crystal & system & method & result \\
\hline
TS3 for W–O bond cleavage in WO$_2$(OH)-OWO$_2$OH (WO$_3$ cluster model) by aqueous HF$_2$⁻ & 4 further explicit waters, etchant at 1 mol/L, a path on which the metal first binds the new group; at this point: H transfer & ωB97M-V/SMD//B3LYP-D4 & WBI of the W–O bond to the leaving group 0.23; charge of the central W in Knizia's intrinsic atomic orbital scheme 2.20 e; IAO partial charge of the leaving oxygen atom -0.84 e \\
initial intermediate in aqueous-phase W–O bond breaking by HF in the WO$_2$(OH)–OWO$_2$OH cluster model of WO$_3$ & 3 further explicit waters, etchant at 1 mol/L, a path on which the metal first binds the new group; at this point: with the bond whole and a new group other than water on the metal & ωB97M-V/SMD//B3LYP-D4 & WBI of the W–O bond to the leaving group 0.81; charge of the central W in Knizia's intrinsic atomic orbital scheme 2.09 e; IAO partial charge of the leaving oxygen atom -0.83 e; Wiberg bond index (WBI) for the new W-F bond 0.58 \\